Computed values

[vdW-DF2] KOsOCl4 [C2/m, #12] (remark: doubtful: it includes the strain energy of another functional's geometry): formation energy = -1.32 eV/atom
[rVV10] 2H-vanadium diselenide [P63/mmc, #194], neutral native Se interstitial, supercell size: 24 atoms: density of states N(E) averaged over approximately EF ± 0.4 eV = 0.681 states/eV per atom, spin polarization around the Fermi energy = -1.78 %, total spin moment per cell = 0.363 Bohr magnetons, largest local magnetic moment (spin contribution) = 0.184 Bohr magnetons
[r2SCAN] Mg7Zn [P3m1], neutral Mg-on-Zn antisite, 72-atom cell: density of states N(E) averaged over approximately EF ± 0.4 eV = 0.323 states/eV per atom
[r2SCAN] rutile SnO2 [P42/mnm], (101) surface, 8.0 Å film: electron affinity (EA) = 6.18 eV [measured: SnO2 (P42/mnm): electron affinity 4.8 eV]
[PBEsol] trirutile magnesium tantalate, Ni incorporated on the Mg sublattice, on 1 of 4 sublattice sites: total spin moment per cell = 2 Bohr magnetons, largest local magnetic moment (spin contribution) = 1.560 Bohr magnetons
[r2SCAN+SOC] LaPtAuSi2 [P4/nmm, #129], (100) surface, thickness t = 8.6 Å: calculated energy gap = 0.00 eV
[LMBJ] ordered RbNa0.5Li0.5Te [P-4m2, #115], neutral Li monovacancy, supercell size: 24 atoms: total spin moment per cell = 1 Bohr magnetons, largest local magnetic moment (spin contribution) = 0.134 Bohr magnetons
[r2SCAN] CuMn2Sn2 [Pmma], Al substituting for Sn (6-fold site), 12.5% Al: density of states N(E) averaged over approximately EF ± 0.4 eV = 0.533 states/eV per atom, spin polarization around the Fermi energy = -34.04 %, total spin moment per cell = 25.83 Bohr magnetons, largest local magnetic moment (spin contribution) = 3.608 Bohr magnetons
[HSE06] MgCN2 (magnesium cyanamide) [R-3m, #166], (11-20) surface, thickness t = 9.8 Å: average nearest-neighbor distance ⟨dNN⟩ = 1.444 angstrom, distance between the top and bottom atomic planes of the slab = 8.280 angstrom, minimum distance between any two atoms = 1.215 angstrom
[mBEEF] HfPt9Sn2 [P4/mmm, #123], neutral Hf-on-Pt antisite (site 2 of 4), supercell size: 24 atoms: density of states N(E) averaged over approximately EF ± 0.4 eV = 0.366 states/eV per atom
[optB86b-vdW] PdCo2NiGe2 [P3m1, #156]: net magnetization = 0.05 μB per atom
[optB88-vdW] Li3AgF4 [Pm-3m] (remark: doubtful): directional harmonic mean hole mass ⟨1/mh*⟩⁻¹ = 1.076 m0
[r2SCAN] Zr5Sn3Si [P63/mcm, #193], Al incorporated on the Si sublattice, on 1 of 4 sublattice sites: ΔE_sub = 0.99 eV
[r2SCAN] Fe3Ni5 [R3m, #160], Al incorporated on the Ni sublattice (site 1 of 5), Al doping level: 5%: density of states N(E) averaged over approximately EF ± 0.4 eV = 0.891 states/eV per atom, spin polarization around the Fermi energy = -67.51 %, total spin moment per cell = 45.1 Bohr magnetons, largest local magnetic moment (spin contribution) = 2.800 Bohr magnetons
[v2-sregTM] LaMnO3 [R-3c]: net magnetization = 0.80 μB per atom
[r2SCAN+rVV10] Co8N [Fm-3m, #225], O incorporated on the N sublattice, on 1 of 4 sublattice sites: density of states N(E) averaged over approximately EF ± 0.4 eV = 0.789 states/eV per atom, spin polarization around the Fermi energy = -66.63 %, total spin moment per cell = 55.12 Bohr magnetons, largest local magnetic moment (spin contribution) = 2.061 Bohr magnetons
[PET-OMAD-S (machine-learned potential)] YPt3P [I4mm, #107], (100) surface, thickness t = 4.0 Å: surface energy γ = 1.42 J/m^2
[OFR2] Co2AlSi2 [P-3m1, #164], Au incorporated on the Co sublattice, on 1 of 12 sublattice sites (remark: doubtful: it includes the strain energy of another functional's geometry): ΔE_sub = 1.94 eV
[r2SCAN] In4AlN2As3 [Cm, #8], Si incorporated on the In sublattice (next to 4 As), on 1 of 12 sublattice sites: ΔE_sub = -0.08 eV
[HSE06] La3ScAl4O12 [Im-3m, #229]: calculated energy gap = 3.87 eV
[PBEsol] Sn5C3Ge2 [P3m1, #156], neutral Ge monovacancy (site 1 of 2), relative to the pure elements, supercell of 30 atoms: defect formation energy = -1.18 eV
[r2SCAN] Ca2Pt3PdSi4 [C222, #21]: density of states N(E) averaged over approximately EF ± 0.4 eV = 0.421 states/eV per atom
[r2SCAN] MnSe (manganese selenide) [R-3m, #166], Sb incorporated on the Se sublattice (site 1 of 2), on 1 of 12 sublattice sites (remark: not the ground state): density of states N(E) averaged over approximately EF ± 0.4 eV = 0.399 states/eV per atom, spin polarization around the Fermi energy = 3.18 %, total spin moment per cell = 54.55 Bohr magnetons, largest local magnetic moment (spin contribution) = 4.301 Bohr magnetons
[PBEsol] BaRhGe3 [I4mm, #107], (100) surface, thickness t = 6.8 Å: density of states N(E) averaged over approximately EF ± 0.2 eV = 0.501 states/eV per atom